Simulation summary

At the DFT-r2SCAN level, Zr2NbAl (space group P4/mmm) shows a Zr 4d orbital occupancy per atom of 3.1, a centre of gravity of the occupied Zr 4d states with respect to the Fermi energy of -1.44 eV, a Nb 4d orbital occupancy per atom of 4.3, a centre of gravity of the occupied Nb 4d states with respect to the Fermi energy of -1.18 eV, an Al 3p orbital occupancy per atom of 2.3 and a centre of gravity of the occupied Al 3p states with respect to the Fermi energy of -2.12 eV.